Computed values

At the r2SCAN molecular dynamics level, the recoil ejection of Zn from the surface of (10-10) surface of wurtzite ZnO, originally clean, then Cl-substituted (O replaced by 2 Cl, 1.5 per nm²) (outward normal kick, Zn site with 2 Zn-O and 2 Zn-Cl bonds to the surface, 2.85 Å down from the uppermost atom, 1.34 nm² surface cell at 0 K) (remark: not checked against measurements; it probably comes clear as an ion, and the cost of making it neutral is counted; it probably has to squeeze past another atom; from the kinematics of one elastic head-on hit from behind, so not a sputtering threshold) shows a binary-collision lower limit on the He ion energy needed for the threshold recoil of 62.0 eV, a binary-collision lower limit on the Ne ion energy needed for the threshold recoil of 18.7 eV, a binary-collision lower limit on the Ar ion energy needed for the threshold recoil of 14.3 eV, a binary-collision lower limit on the Kr ion energy needed for the threshold recoil of 13.7 eV, a binary-collision lower limit on the Xe ion energy needed for the threshold recoil of 15.2 eV and a knock-on threshold (incident electron energy) of 309 keV.
According to r2SCAN molecular dynamics, the recoil ejection of O from the surface of initially clean Ru(10-10) with 13.1 O atoms added per nm² (oxygen at the very top of the slab, attached through 2 O–Ru bonds, recoiling perpendicularly outward, 0 K, 0.92 nm² cell) (remark: this method missed its lab check on differences between elements' cohesive energies; from the kinematics of one elastic head-on hit from behind, so not a sputtering threshold) has a binary-collision lower limit on the He ion energy needed for the threshold recoil of 7.68 eV, a binary-collision lower limit on the Ne ion energy needed for the threshold recoil of 4.98 eV, a binary-collision lower limit on the Ar ion energy needed for the threshold recoil of 6.02 eV, a binary-collision lower limit on the Kr ion energy needed for the threshold recoil of 9.13 eV, a binary-collision lower limit on the Xe ion energy needed for the threshold recoil of 12.7 eV and a knock-on threshold (incident electron energy) of 34.7 keV.
At the r2SCAN molecular dynamics level, the recoil ejection of H from the surface of (100) silicon substrate, originally bare with buckled dimers in a p(2×2) pattern, that has taken up 3.4 × 10¹⁴ HCl/cm² (T = 0 K, cell area A = 1.18 nm², outward recoil ⊥ surface, H bound to 1 surface Si, height −0.52 Å relative to the topmost atom) (remark: this method missed its lab check on differences between elements' cohesive energies; from the kinematics of one elastic head-on hit from behind, so not a sputtering threshold) shows a binary-collision lower limit on the He ion energy needed for the threshold recoil of 5.64 eV, a binary-collision lower limit on the Ne ion energy needed for the threshold recoil of 20.0 eV, a binary-collision lower limit on the Ar ion energy needed for the threshold recoil of 37.8 eV, a binary-collision lower limit on the Kr ion energy needed for the threshold recoil of 77.2 eV, a binary-collision lower limit on the Xe ion energy needed for the threshold recoil of 120 eV and a knock-on threshold (incident electron energy) of 1.66 keV.
At the r2SCAN molecular dynamics level, the recoil ejection of Cl from the surface of initially bare cubic TaN(100), then modified (added Cl: 5.2 per nm²) (outermost Cl atom with 1 Cl-Ta bond to the surface, recoil along the outward surface normal, 0.77 nm² cell, 0 K) (remark: not checked against measurements; the fragment may still share charge with the slab where its flight was stopped; r2SCAN probably overstates the slab's magnetism; from the kinematics of one elastic head-on hit from behind, so not a sputtering threshold) shows a binary-collision lower limit on the He ion energy needed for the threshold recoil of 11.9 eV, a binary-collision lower limit on the Ne ion energy needed for the threshold recoil of 4.68 eV, a binary-collision lower limit on the Ar ion energy needed for the threshold recoil of 4.34 eV, a binary-collision lower limit on the Kr ion energy needed for the threshold recoil of 5.18 eV, a binary-collision lower limit on the Xe ion energy needed for the threshold recoil of 6.47 eV and a knock-on threshold (incident electron energy) of 65.7 keV.
According to r2SCAN molecular dynamics, the recoil ejection of H from the surface of HF-modified H:Si0.5Ge0.5(100)-(2×1) (3.3 added HF/nm², originally one H per dimer atom) (T = 0 K, cell area A = 1.22 nm², outward recoil ⊥ surface, H bound to 1 surface Ge, height −1.79 Å relative to the topmost atom) (remark: not checked against measurements; from the kinematics of one elastic head-on hit from behind, so not a sputtering threshold) has a binary-collision lower limit on the He ion energy needed for the threshold recoil of 5.08 eV, a binary-collision lower limit on the Ne ion energy needed for the threshold recoil of 18.0 eV, a binary-collision lower limit on the Ar ion energy needed for the threshold recoil of 34.0 eV, a binary-collision lower limit on the Kr ion energy needed for the threshold recoil of 69.6 eV, a binary-collision lower limit on the Xe ion energy needed for the threshold recoil of 108 eV and a knock-on threshold (incident electron energy) of 1.50 keV.
According to r2SCAN molecular dynamics, the recoil ejection of O from the surface of fluorinated bixbyite-phase In2O3 (111) surface with 3.4 bridging F per nm² (kicked atom O (3 O-In bonds to the surface, height 0.63 Å below the highest atom), launched at 25° to the outward surface normal, azimuth random among open directions, cell area 1.78 nm², 0 K) (remark: not checked against measurements; from the kinematics of one elastic head-on hit from behind, so not a sputtering threshold) has a binary-collision lower limit on the He ion energy needed for the threshold recoil of 11.7 eV, a binary-collision lower limit on the Ne ion energy needed for the threshold recoil of 7.61 eV, a binary-collision lower limit on the Ar ion energy needed for the threshold recoil of 9.19 eV, a binary-collision lower limit on the Kr ion energy needed for the threshold recoil of 13.9 eV, a binary-collision lower limit on the Xe ion energy needed for the threshold recoil of 19.4 eV and a knock-on threshold (incident electron energy) of 52.1 keV.
According to r2SCAN molecular dynamics, the recoil ejection of Ga from the surface of In0.5Ga0.5As(110) surface without adsorbates (kicked atom Ga (3 Ga-As bonds to the surface, height 0.84 Å below the highest atom), launched at 25° to the outward surface normal, azimuth random among open directions, cell area 1.46 nm², 0 K) (remark: not checked against measurements; a weaker kick sends it skimming sideways, and might free it in the end; from the kinematics of one elastic head-on hit from behind, so not a sputtering threshold) has a binary-collision lower limit on the He ion energy needed for the threshold recoil of 33.7 eV, a binary-collision lower limit on the Ne ion energy needed for the threshold recoil of 9.95 eV, a binary-collision lower limit on the Ar ion energy needed for the threshold recoil of 7.48 eV, a binary-collision lower limit on the Kr ion energy needed for the threshold recoil of 6.98 eV, a binary-collision lower limit on the Xe ion energy needed for the threshold recoil of 7.64 eV and a knock-on threshold (incident electron energy) of 186 keV.
At the r2SCAN molecular dynamics level, the recoil ejection of O from the surface of initially clean Al(111) with 14.5 O atoms added per nm² (oxygen at the very top of the slab, attached through 3 O–Al bonds, recoiling perpendicularly outward, 0 K, 0.83 nm² cell) (remark: this method missed its lab check on differences between elements' cohesive energies; from the kinematics of one elastic head-on hit from behind, so not a sputtering threshold) shows a binary-collision lower limit on the He ion energy needed for the threshold recoil of 17.0 eV, a binary-collision lower limit on the Ne ion energy needed for the threshold recoil of 11.0 eV, a binary-collision lower limit on the Ar ion energy needed for the threshold recoil of 13.3 eV, a binary-collision lower limit on the Kr ion energy needed for the threshold recoil of 20.2 eV, a binary-collision lower limit on the Xe ion energy needed for the threshold recoil of 28.1 eV and a knock-on threshold (incident electron energy) of 74.1 keV.